- HfO2 (Pca21), C on O's site next to Y on Hf's site, charge 0, at a 4-fold site of O, C1 symmetry: RPBE at r²SCAN's lattice C-O bond distance at the defect site 1.466 Å
- bixbyite-In2O3(001)/a-Al2O3 heterostructure, O atom (bonded to 4 Al at 1.86 to 1.95 Å; 5.0 Å from the defect's centre; 5.2 Å into the amorphous Al2O3 from the interface) at an O vacancy (charge +2; 1.9 Å into the amorphous Al2O3 from the interface) in a stack: PBEsol ΔSCF on HSE06 geometries (remark: atoms' shifts narrowly missed their lab check; one small model of the interface; includes a wider rearrangement of the stack) defect-induced shift in the O 1s binding energy of the same atom 1.41 eV, O 1s ΔBE, initial-state part (with defect minus without, same atom) 1.45 eV, core-hole screening contribution to the O 1s shift with respect to the same atom in the absence of the defect -0.04 eV
- Fd-3m diamond doped to a level of 2.8×10²¹/cm³ by replacing 1.56% of its C with Si, without spin-orbit coupling, periodic arrangement of neutral dopant atoms, undoped bulk r2SCAN cell dimensions: HSE06 on r²SCAN geometries (remark: not checked against measurements) shift with doping of the lowest-lying state of the split conduction band minimum (CBM) -0.141 eV, unfolded spectral weight of the lowest component of the split conduction band minimum 46 %, energy shift on doping of the second-lowest component of the split conduction band minimum 0.017 eV, spectral weight of the second-lowest level formed by splitting of the conduction band edge E_c 51 %
- (0001) surface of β-Si3N4 terminated by NH2 (6.0 nm⁻²) and NH (6.0 nm⁻²), etch step (*N)2(*NH)SiH + H2O(g) → (*N)2SiH(OH)···*NH2 (H2O adding across the Si-N back bond (to *NH)), A_cell = 1.50 nm²: HSE06-D3(BJ)//r²SCAN+rVV10 (remark: r2SCAN+rVV10 missed its lab check on barriers) ΔE‡ relative to the adsorbed reactants 1.76 eV
- gaseous Fe(chd)(CO)2, name: dicarbonyl(1,3-cyclohexadiene)iron: G0W0@ωB97X-D3(BJ)//ωB97X-D3(BJ) (remark: not checked against measurements; a ground state's spin is unsure) ionisation energy of occupied level 13, counted from the highest, degenerate levels grouped 15.4 eV, ionisation energy of occupied level 14, counted from the highest, degenerate levels grouped 15.6 eV, ionisation energy of occupied level 15, counted from the highest, degenerate levels grouped 15.9 eV, ionisation energy of occupied level 16, counted from the highest, degenerate levels grouped 16.5 eV, ionisation energy of occupied level 17, counted from the highest, degenerate levels grouped 17.2 eV, ionisation energy of occupied level 18, counted from the highest, degenerate levels grouped 18.4 eV
- bare Al(111), O atom (bonded to C, and to Al of the surface) of intact adsorbed HCOOH, coverage 0.91 per nm²: PBEsol ΔSCF on r²SCAN+rVV10 geometries (remark: its lab check passed, but had no case like this) O 1s core-level binding energy relative to E_F (calibrated against one experimental peak) 531.28 eV
- clean InP(110) surface, Sn atom (in C6H18N3Sn; bonded to 3 N) of reacted Sn(NMe2)4 (split into C6H18N3Sn (on In) and C2H6N (on P)), adsorbed at a surface density of 0.68 × 10¹⁴ per cm²: r²SCAN ΔSCF on r²SCAN+rVV10 geometries (remark: its lab check passed, but had no case like this; its calibration, in a metal, may not carry over; other products may be lower) E_B(Sn 3d5/2) (adsorbate-free surface E_vac = 0, calibrated to one experimental line) 490.55 eV
- ruthenium diffusion along the Σ11 (113)[1-10] symmetric tilt grain boundary in face-centered cubic iridium: DFT (r2SCAN) (remark: this method missed its lab check; not relaxed in its magnetic state) ΔE for moving the solute from its most stable bulk Ir site to the segregation site (negative = downhill) -0.01 eV
- ordered In0.25Al0.75As (P-43m, #215), interstitial O atom, chemically ordered alloy: DD-RSH-CAM (remark: a lower state may be missing; a charge may not be stable; a further charge may be stable; this method missed its lab check) maximum stable charge state 2 e
- gallium arsenide, Mg atom occupying a Ga lattice site complexed with an interstitial Li atom, lowest-energy structure taken separately for each charge: DD-r²SCAN relaxation volume of the defect with charge 0 14.7 Å3, min. slope of formation energy vs. (001) biaxial tensile strain across orientational variants of the defect, charge 0 -83 meV/%, (dE_f/dε_∥)_max over orientations, (001) biaxial strain, tension positive, q = 0 -70 meV/%, dE_f/dε for uniaxial stress ∥ [110] (ε > 0 in tension, q = 0, min. over orientations) -41 meV/%, dE_f/dε for uniaxial stress ∥ [110] (ε > 0 in tension, q = 0, max. over orientations) -27 meV/%
- gaseous Ge(NHMe)4, name: tetrakis(methylamino)germane: G0W0@ωB97X-D3(BJ)//ωB97X-D3(BJ) (remark: not checked against measurements) ionisation energy of occupied level 14, counted from the highest, degenerate levels grouped 21.3 eV, ionisation energy of occupied level 15, counted from the highest, degenerate levels grouped 21.9 eV, ionisation energy of occupied level 16, counted from the highest, degenerate levels grouped 26.6 eV, ionisation energy of occupied level 17, counted from the highest, degenerate levels grouped 27.4 eV
- MoCl4···Cl2 precursor complex on the gas-phase oxidative-addition pathway to MoCl6, on the triplet surface: r²SCAN-D4//ωB97X-D3(BJ) (remark: not checked against measurements) 298 K enthalpy referenced to the isolated reactants -15.6 kJ mol⁻¹
- solid Mn(C5H4tBu)2, molecular solid crystallizing in P21/c, primitive cell containing 2 formula units: rev-vdW-DF2 (remark: this method missed its lab check on differences between like compounds; probably too high, as the crystal has no thermal expansion or disorder) ΔS_subl (T = 298 K, P = 1 bar) 233 J/(mol K)
- product complex of the gas-phase silylation Co(tmeda)Cl2 + SiH2Cl2 → Co(SiHCl2)(tmeda)Cl + HCl, quartet; tmeda: tetramethylethylenediamine: ωB97X-D3(BJ) H-Cl internuclear distance for the bond formed in going from reactants to products 1.31 Å, Mayer bond index of the H-Cl bond that the reaction creates 0.88
- reaction Si(CH3)2(N(C(CH3)(NCH(CH3)2))(CH(CH3)2))* → Si(CH3)(N(C(CH3)(NCH(CH3)2))(CH(CH3)2))* + CH3* on Co(0001): optB88-vdW//rev-vdW-DF2 (remark: not checked against measurements) energy of reaction with all species adsorbed separately -0.13 eV
- rhombohedral barium titanate, Rh atom occupying a Ba lattice site: DD-RSH-CAM E_ZPL (hole capture, initial charge 0) 2.77 eV, relaxation energy for hole capture in charge state 0 2.15 eV, ⟨ħω⟩ (h⁺ capture, initial q = 0) 41 meV, classical barrier for nonradiative hole capture in charge state 0 0.05 eV
- bixbyite yttrium oxide, Zr atom occupying an Y lattice site complexed with interstitial O, charge 0, spin 1/2, on the Y site with 6 O at a mean 2.28 Å, about C1 symmetry, nucleus: Y with 7 O at 2.24 to 2.48 Å, 2.3 Å from the atom with the most spin: r²SCAN on HSE06 geometries (remark: this charge is never the stable one; the isotropic part lacks core polarization) isotropic HFCC of ⁸⁹Y 5.75 MHz, A_dip(⁸⁹Y) (A∥ = A_iso + 2A_dip) -0.71 MHz
- 4-layer stack of BN in Ab Ca Ab Bc stacking, registry given bottom first, anions in caps: rev-vdW-DF2 (remark: not checked against measurements; this method probably binds layers somewhat too strongly) E_b per interface 21.15 meV/Å^2
- O in-diffusion at Si-terminated ZrSi2(021), axes c < a < b, the most weakly bound atom of an adsorbed layer of 9.8 O atoms/nm² (6 per cell), with the others left on the surface, from its most stable site up to 2.58 Å deep to that 2.58 to 5.16 Å deep: BEEF-vdW + harmonic transition-state theory on rescaled rev-vdW-DF2 geometries and vibrations (remark: not checked against measurements; metastable, as a structure with a displaced host atom lies lower) decadic logarithm of the 200 °C rate coefficient in s⁻¹ -14.7, decadic logarithm of the 300 °C rate coefficient in s⁻¹ -9.9, decadic logarithm of the 400 °C rate coefficient in s⁻¹ -6.5
- amorphous oxide with a metal composition of In:Ga:Zn = 4:1:1, O atom (of a hydroxyl; neighbours In at 2.21 Å (which has 6 O), In at 2.25 Å (6 O), In at 2.30 Å (6 O); H at 1.018 Å; 1.02 Å from the defect) at interstitial H (charge +1; as a hydroxyl; nearest metals In at 2.5 Å, In at 2.6 Å, In at 2.6 Å, In at 2.7 Å and Ga at 2.8 Å), 1 eV line broadening, absolute energy scale set by the measured peak of ZnO: LAK with a full core hole on r²SCAN geometries (remark: such values missed their lab check; a learned potential made the glass) O K-edge absorption onset at a cross section of 0.25 Mb 533.21 eV, O K-edge XAS intensity-weighted average energy (IWAE, 528–548 eV) 539.13 eV, photon energy of the 1st of 2 absorption maxima at the oxygen K edge 534.8 eV, O K-edge absorption peak energy (2nd of 2 peaks) 539.3 eV
- disilicon dinitride oxide (Cmc21, #36), N-on-O antisite defect complexed with a N-on-O antisite defect, lowest-energy structure taken separately for each charge: hybrid DFT (HSE06) (remark: not checked against measurements) ΔE^f (q = +2, E_F = E_v, hydrostatic, ΔV/V_0 = -1.5%) 113 meV, ΔE^f (q = +2, E_F = E_v, hydrostatic, ΔV/V_0 = +1.5%) -122 meV, formation enthalpy change of the defect in charge state +2 with -2% equibiaxial strain in the (001) plane, Fermi energy at the valence-band edge 219 meV, formation enthalpy change of the defect in charge state +2 with +2% equibiaxial strain in the (001) plane, Fermi energy at the valence-band edge -376 meV, strain-induced shift in formation energy for charge state q = +2 with E_F at the valence band maximum, uniaxial stress along [100], ε = -1% -43 meV, strain-induced shift in formation energy for charge state q = +2 with E_F at the valence band maximum, uniaxial stress along [100], ε = +1% 25 meV
- breaking of the Ta-O bond in a cluster model of Ta2O5, TaO(OH)2-OTaO(OH)2, on reaction with F⁻ in the aqueous phase, explicit solvation by 6 further H2O, 1 mol dm⁻³ etchant, mechanism in which the metal first coordinates the new ligand: ωB97M-V/SMD//B3LYP-D4 (remark: this method missed its lab check; the metal has fewer neighbors than in many solids, so may react far more easily than its film; the metal may hold too few waters; ωB97M-V's barriers on metals are below measured ones; forms with a further bridge, which can be much lower, were left out) gas-phase electronic component of the free-energy barrier at 25 °C 66.4 kJ mol⁻¹, continuum solvation component of the Gibbs free energy barrier at 25 °C -6.2 kJ mol⁻¹, ΔZPE‡ at 25 °C -2.8 kJ mol⁻¹, thermal enthalpy contribution to the Gibbs free energy of activation at 25 °C -0.6 kJ mol⁻¹, entropy term (-TΔS) of the free energy barrier at 25 °C -0.8 kJ mol⁻¹
- MgF2 bulk (P42/mnm), etch reaction MgF2(s) + Hacnac(g) → MgF(acnac)(g) + HF(g) (acnac = 4-iminopent-2-en-2-olate): HSE06-D3(BJ)//r²SCAN+rVV10 (remark: only r2SCAN+rVV10 has a lab check's verdict) energy of the overall reaction per atom removed 3.56 eV
- OH- and H-passivated Si(100)-2×1 (one of each per dimer, OH lining one side of the row and H the other), C atom (in a molecule with no bond to the surface; bonded to O and 2 C) of intact adsorbed acetone, adsorbed at a surface density of 0.85 × 10¹⁴ per cm²: r²SCAN+rVV10 (remark: the surface is metastable, as it has a lower form; at best metastable, as a reacted form is lower) C–O bond length 1.23 Å, C-C bond distance 1.49 Å, vertical distance above the highest heavy atom of the adsorbate-free surface 2.0 Å
- gas-phase protolysis NiH(tmeda)Cl + H2 → NiH2(tmeda) + HCl, tmeda: tetramethylethylenediamine: ωB97X-D3(BJ) (remark: a ground state's spin is unsure) entropy of the singlet transition state relative to the separated reactants at 298 K and 1 bar -138.1 J/(mol K), change in zero-point energy on going from the free reactants to the singlet transition state 11.4 kJ mol⁻¹
- zinc orthostannate (P4122, #91), Mg atom occupying a Sn lattice site, dopant-favourable growth limit, (Δμ_Mg, Δμ_Sn) = (-4.95, -3.41) eV with respect to the elements: r²SCAN with HSE06 band edges (remark: the defect may not keep this charge in a larger cell; not checked against measurements) E_form at the VBM (q = +2) 3.57 eV
- antipolar orthorhombic (Pbca) HfO2 with Y on 12.5% of the cation sites and compensating vacancies on 3.12% of the O sites, clamped to the polar phase's (111) plane at +2% biaxial strain, in its own lowest orientation, one quasi-random Hf28Y4O62 cell: r²SCAN+rVV10 cell volume per cation 34.41 Å3, mean of the two in-plane normal stresses (positive in tension) 5.4 GPa
- beta-gallium oxide, N atom occupying an O lattice site complexed with the O vacancy, O sites: CN = 3 to Ga, d_avg = 1.91 Å, and CN = 4 to Ga, d_avg = 2.01 Å, M = 1 μB (q = 0), 0 μB (q = -1), metastable at q = -1: HISS (remark: one charge is never the lowest (negative U)) ΔQ (0/-1) 3.65 amu^½ Å, maximum atomic displacement between charge states 0 and -1 0.34 Å
- clean AlN(10-10) surface, C atom (in C4H10Al; bonded to 2 H, C and Al, and to Al of the surface) of reacted AlEt3 (split into C4H10Al (on Al and N) and C2H5 (on Al)), adsorbed at a surface density of 1.08 × 10¹⁴ per cm²: HSE06 ΔSCF on r²SCAN+rVV10 geometries (remark: its lab check passed, but had no case like this; other products may be lower) E_B(C 1s) (adsorbate-free surface E_vac = 0, calibrated to one experimental line) 289.19 eV
- α-quartz SiO2 (P3221), Ga on Si's site next to Zr on Si's site, net spin 2 μB at charge +1 and 1 μB at charge 0, in a metastable form at charge +1: DFT (r2SCAN) (remark: the same atoms are lower as another defect; one charge would lose its carrier to a band; depends on the cell's size; such values missed their lab check) ħω_eff, charge state q = +1, along the +1/0 configuration coordinate 20 meV, E_rel (q = 0, from the q = +1 geometry) 0.42 eV, Huang–Rhys factor S for relaxation in charge state 0 from the geometry of charge state +1 5.5, ħω_eff, charge state q = 0, along the +1/0 configuration coordinate 30 meV, full width at half maximum of the emission band at 0 K for electron capture at charge +1 0.50 eV
- germanium, substitutional As atom complexed with a monovacancy, at the measured lattice, charge 0, spin 1/2, about Cs symmetry, nucleus: Ge with 4 Ge at 2.44 to 2.47 Å, 4.19 Å from the atom with the most spin, mean of 2 alike: DD-PBE0 on HSE06 geometries (remark: probably depends on the cell's size; sensitive to the k-mesh) integrated spin magnetization in the atom's Voronoi volume 0.034 electrons
- Al(N(CH3)2)(CH3)2* -> Al(CH3)2* + N(CH3)2* on D023-ZrAl3(110), Al terminated: RPBE//rev-vdW-DF2 activation energy from the adsorbed reactant 0.90 eV, saddle-point energy with respect to the gaseous reactant 0.11 eV